{"compound": "elemental tantalum", "space_group": "Im-3m, no. 229", "system": "Zn at a substitutional site", "method": "PBEsol on r2SCAN geometries", "remark": "not checked against measurements", "E_sol(Zn) vs. bulk Zn [eV]": 0.49}
{"compound": "aqueous HF etching of the Si–Si bond in SiH2(NH2)-SiH3, a cluster model of Si-rich nitride", "system": "associative attack at 1 molar etchant, with 3 more water molecules included explicitly", "method": "LC-ωPBE-D3(BJ)/SMD//B3LYP-D4", "remark": "this method missed its lab check; probably overstates the barrier, as another protonated group would leave first", "overall free-energy barrier ΔG‡ (25 °C, largest climb from the reactants or any earlier minimum) [kJ/mol]": 99.6, "common logarithm of the transition-state theory (TST) rate per bond per second in 1 molar etchant at 25 °C": -4.7}
{"compound": "F at the coincidence interface of Ru(0001) with β-Si3N4(0001)", "system": "1 solute per 1.58 nm², 25:3 surface unit cell match, twist angle 30°, Si3N4 strain 2.6% and 2.6%", "method": "r²SCAN", "remark": "not checked against measurements; an idealized interface, with no sites tried inside the Si3N4", "segregation energy at the preferred site with respect to the substitutional position in bulk Ru (negative = exothermic) [eV]": -4.28}
{"compound": "CoF2(110)", "system": "reaction Co(CH3)* + F* + Al(CH3)3(g) → Co(CH3)2* + AlF(CH3)2(g) at a top Co atom (originally bonded to 5 F), 1.25 nm² cell", "method": "rev-vdW-DF2//r2SCAN+rVV10", "remark": "not checked against measurements; its electronic state is in doubt", "ligand-uptake reaction energy [eV]": 0.24}
{"compound": "Si3H8* dissociation into SiH3SiH2SiH2* and H* on the Si-terminated (112) surface of tetragonal WSi2 with 12.9 preadsorbed O atoms per nm²", "system": "in-plane cell area 1.24 nm²", "method": "optB88-vdW//rev-vdW-DF2", "remark": "the same calculation in rev-vdW-DF2 missed its lab check on clean surfaces' barriers; the surface itself rearranges; may include a further rebuilding of the surface; it binds differently on the clean surface", "coverage-induced shift of the transition-state energy from its clean-surface value, both relative to the gas phase [eV]": 0.64}
{"compound": "pre-reaction complex of the gas-phase ligand exchange WH(O)Cl3 + BH3 → WH2(O)Cl2 + BH2Cl", "system": "singlet state", "method": "r2SCAN-D4//ωB97X-D3(BJ)", "remark": "not checked against measurements", "ΔH(298 K) relative to separated reactants [kJ/mol]": -94.7}
{"compound": "polar orthorhombic (Pca21) ZrO2 with Ca on 6.25% of the cation sites and Ta on 12.5% of the cation sites", "system": "stress-free, one quasi-random Zr26Ta4Ca2O64 cell, uniform polarization reversal with oxygen crossing the cation planes, through Pbcm", "method": "r2SCAN+rVV10", "remark": "not checked against measurements", "ferroelectric switching energy barrier [meV per formula unit]": 129.5, "ΔE between final and initial polarization states, E_final − E_initial, with dopants kept on their original sites [meV per formula unit]": 3.1, "Ps along c (ΔP/2) [μC/cm²]": 68.9}
{"compound": "4H-carborundum", "space_group": "P63mc, no. 186", "system": "complex formed by a Si antisite on the C site and a Si antisite on the C site, ground-state configuration in each charge state", "method": "DD-r2SCAN", "remark": "not checked against measurements", "lowest principal value of the defect elastic dipole, q = +2, Fermi energy at the valence-band maximum (expansion positive) [eV]": 16.8, "middle eigenvalue of the elastic dipole tensor, charge state +2, EF at the valence band maximum (positive for lattice expansion) [eV]": 46.9, "maximum principal elastic dipole, charge +2, EF − E_VBM = 0 (positive for expansion) [eV]": 53.9}
{"compound": "rock-salt ZnO with 4 Be for Zn in 16 formula units", "system": "one quasi-random cell, stress-free, space group P1, pseudocubic axes a ≤ b ≤ c", "method": "PBEsol on r2SCAN+rVV10 geometries", "remark": "not checked against measurements; the rock-salt cell is probably only metastable; the rock-salt cell is far from its ideal form; functionals give different forms of the rock-salt cell", "average beryllium Born charge along a [e]": 1.97, "⟨Z*bb⟩ of Be [e]": 1.89, "mean Z*cc(Be) [e]": 1.78, "average zinc Born charge along a [e]": 2.23, "⟨Z*bb⟩ of Zn [e]": 2.22, "mean Z*cc(Zn) [e]": 2.26}
{"compound": "surface reaction AlI3(ads) → AlI2(ads) + I(ads) on Al/Co-terminated CoAl(110) initially covered with PF3 at 3.3 per nm²", "system": "in-plane cell area 0.91 nm²", "method": "rev-vdW-DF2", "remark": "this method missed its lab check on clean surfaces' barriers; an adsorbed state may be short-lived; the layer rearranges into a higher form than its reference, and a lower one may exist", "transition-state energy relative to the adsorbed reactant [eV]": 0.29}
{"compound": "one S atom on freestanding graphene bearing a divacancy whose 4 pore-rim carbon atoms have been exchanged for N", "method": "rev-vdW-DF2 on r2SCAN+rVV10 geometries", "remark": "barely checked against measurements", "E(host) + E(free atom) − E(host + atom) at the lowest-energy site [eV]": 2.34, "deepest-site energy with respect to the adsorbed atom on the undefected layer [eV]": -1.50}
{"compound": "Ga vacancy near the interface of an Al2O3 layer on an In0.5Ga0.5As(110) substrate", "system": "In0.5Ga0.5As side of interface 2, 9.1 Å in, lower In0.5Ga0.5As (110) face against Al2O3, 4 As first neighbours", "method": "HSE06", "remark": "one site in one model; the defect moves or rebonds away from this site", "spin-only total magnetic moment of the supercell, charge state 0 [μ_B]": 1, "smallest As-As interatomic distance across the vacant site (charge state 0) [Å]": 2.47, "largest atomic Hirshfeld spin population, on Ga, charge state 0 [μ_B]": 0.26}